{"compound": "cubic Si", "space_group": "Fd-3m", "system": "Si knock-on, bonded to 4 Si, 144-atom cell at 0 K, kicked along [1 0.47 0.85], 16° from pointing at a bonded neighbour, on a line that passes 0.7 Å from the Si atom 2.3 Å ahead, one trajectory after a recoil of 14.3 eV", "method": "r2SCAN molecular dynamics", "PKA displacement at t = 37.02 fs [Å]": 1.34, "PKA displacement at t = 54.63 fs [Å]": 1.53, "PKA displacement at t = 86.34 fs [Å]": 1.70}
{"compound": "hexagonal SiC", "space_group": "P6_3mc", "system": "Si knock-on, 4H polytype, on one of the polytype's inequivalent sites, bonded to 4 C, 192-atom cell at 0 K, kicked along [0 1 -1 0.21], 68° from pointing at a bonded neighbour, on a line that passes 1.7 Å from the Si atom 2.6 Å ahead, one trajectory after a recoil of 24.8 eV", "method": "r2SCAN molecular dynamics", "PKA displacement at t = 3.45 fs [Å]": 0.44, "PKA displacement at t = 5.18 fs [Å]": 0.66, "PKA displacement at t = 7.87 fs [Å]": 0.98, "PKA displacement at t = 11.68 fs [Å]": 1.39, "PKA displacement at t = 17.04 fs [Å]": 1.87, "PKA displacement at t = 25.5 fs [Å]": 2.40}
{"compound": "Si3N4", "system": "Si knock-on, β-Si3N4 structure, bonded to 4 N, 182-atom cell at 0 K, kicked about 3° off [10-10], 51° from pointing at a bonded neighbour, on a line that passes 1.1 Å from the Si atom 2.8 Å ahead, one trajectory after a recoil of 35.7 eV", "method": "r2SCAN molecular dynamics", "PKA displacement at t = 37.35 fs [Å]": 2.97, "PKA displacement at t = 57.41 fs [Å]": 3.25, "PKA displacement at t = 83.81 fs [Å]": 3.28, "PKA displacement at t = 125.07 fs [Å]": 2.96, "PKA displacement at t = 185.96 fs [Å]": 2.71}
{"compound": "HfO2", "system": "recoiling O atom, monoclinic baddeleyite structure, axes a < b < c, β = 99°, bonded to 4 Hf, 192-atom cell at 0 K, kicked about 3° off [010], 48° from pointing at a bonded neighbour, on a line that passes 0.4 Å from the O atom 2.7 Å ahead, one trajectory after a recoil of 24.8 eV", "method": "r2SCAN molecular dynamics", "remark": "may be off, as a trajectory didn't conserve energy well", "PKA displacement at t = 27.67 fs [Å]": 2.67, "PKA displacement at t = 41.95 fs [Å]": 2.31, "PKA displacement at t = 61.78 fs [Å]": 1.97, "PKA displacement at t = 95.37 fs [Å]": 1.12, "PKA displacement at t = 140.69 fs [Å]": 0.09, "PKA displacement at t = 208.19 fs [Å]": 0.13}
{"compound": "Al2O3", "system": "Al knock-on, corundum structure, bonded to 6 O, 190-atom cell at 0 K, kicked along [1 -0.81 -0.19 -0.49], 39° from pointing at a bonded neighbour, on a line that passes 0.7 Å from the Al atom 3.1 Å ahead, one trajectory after a recoil of 56.3 eV", "method": "r2SCAN molecular dynamics", "PKA displacement at t = 3.37 fs [Å]": 0.67, "PKA displacement at t = 5.09 fs [Å]": 0.98, "PKA displacement at t = 7.52 fs [Å]": 1.40, "PKA displacement at t = 10.82 fs [Å]": 1.92, "PKA displacement at t = 16.24 fs [Å]": 2.53, "PKA displacement at t = 24.61 fs [Å]": 2.87}
{"compound": "MgO", "space_group": "Fm-3m", "system": "recoiling O atom, bonded to 6 Mg, 184-atom cell at 0 K, kicked about 3° off [211], 33° from pointing at a bonded neighbour, on a line that passes 1.1 Å from the Mg atom 1.8 Å ahead, one trajectory after a recoil of 74 eV", "method": "r2SCAN molecular dynamics", "remark": "the pseudopotentials are a few % off in the closest collision", "PKA displacement at t = 314.98 fs [Å]": 5.12, "PKA displacement at t = 468.73 fs [Å]": 5.13}
{"compound": "cubic GaAs", "space_group": "F-43m", "system": "As knock-on, bonded to 4 Ga, 144-atom cell at 0 K, kicked about 3° off [110], 33° from pointing at a bonded neighbour, on a line that passes 0.2 Å from the As atom 4.0 Å ahead, one trajectory after a recoil of 27.1 eV", "method": "r2SCAN molecular dynamics", "PKA displacement at t = 680.54 fs [Å]": 4.36, "PKA displacement at t = 1018.04 fs [Å]": 4.65}
{"compound": "SiO2", "system": "O knock-on, α-quartz structure, bonded to 2 Si, 180-atom cell at 0 K, kicked along [0.1 0.09 -0.19 1], 54° from pointing at a bonded neighbour, on a line that passes 1.3 Å from the Si atom 1.0 Å ahead, one trajectory after a recoil of 15.7 eV", "method": "r2SCAN molecular dynamics", "PKA displacement at t = 2.45 fs [Å]": 0.33, "PKA displacement at t = 4.09 fs [Å]": 0.54, "PKA displacement at t = 5.8 fs [Å]": 0.73, "PKA displacement at t = 8.6 fs [Å]": 1.02, "PKA displacement at t = 12.76 fs [Å]": 1.40, "PKA displacement at t = 18.91 fs [Å]": 1.83}
{"compound": "cubic ordered Si0.5Ge0.5", "space_group": "F-43m", "system": "Si knock-on, bonded to 4 Ge, 144-atom cell at 0 K, kicked about 3° off [100], 53° from pointing at a bonded neighbour, on a line that passes 1.8 Å from the Ge atom 4.2 Å ahead, one trajectory after a recoil of 18.8 eV", "method": "r2SCAN molecular dynamics", "PKA displacement at t = 416.15 fs [Å]": 5.57, "PKA displacement at t = 622.75 fs [Å]": 5.31}
{"compound": "hexagonal AlN", "space_group": "P6_3mc", "system": "Al knock-on, wurtzite structure, bonded to 4 N, 192-atom cell at 0 K, kicked along [0.78 0.11 -0.89 -1], 52° from pointing at a bonded neighbour, on a line that passes 1.0 Å from the Al atom 4.2 Å ahead, one trajectory after a recoil of 42.8 eV", "method": "r2SCAN molecular dynamics", "PKA displacement at t = 36.34 fs [Å]": 3.70, "PKA displacement at t = 55.46 fs [Å]": 3.94, "PKA displacement at t = 81.83 fs [Å]": 4.25, "PKA displacement at t = 121.96 fs [Å]": 4.55, "PKA displacement at t = 181.99 fs [Å]": 4.18, "PKA displacement at t = 270.5 fs [Å]": 4.42}
{"compound": "cubic Ge", "space_group": "Fd-3m", "system": "Ge knock-on, bonded to 4 Ge, 144-atom cell at 0 K, kicked along [-0.04 -0.73 1], 35° from pointing at a bonded neighbour, on a line that passes 0.6 Å from the Ge atom 4.0 Å ahead, one trajectory after a recoil of 51.4 eV", "method": "r2SCAN molecular dynamics", "PKA displacement at t = 5.82 fs [Å]": 0.67, "PKA displacement at t = 7.82 fs [Å]": 0.90, "PKA displacement at t = 12.02 fs [Å]": 1.34, "PKA displacement at t = 17.64 fs [Å]": 1.89, "PKA displacement at t = 25.89 fs [Å]": 2.64, "PKA displacement at t = 39.91 fs [Å]": 3.47}
{"compound": "cubic C", "space_group": "Fd-3m", "system": "C knock-on, bonded to 4 C, 184-atom cell at 0 K, kicked along [-1 0.19 0], 47° from pointing at a bonded neighbour, on a line that passes 0.7 Å from the C atom 3.5 Å ahead, one trajectory after a recoil of 35.7 eV", "method": "r2SCAN molecular dynamics", "PKA displacement at t = 2.41 fs [Å]": 0.56, "PKA displacement at t = 3.47 fs [Å]": 0.78, "PKA displacement at t = 5.24 fs [Å]": 1.11, "PKA displacement at t = 7.22 fs [Å]": 1.44, "PKA displacement at t = 11.22 fs [Å]": 1.97, "PKA displacement at t = 16.85 fs [Å]": 2.28}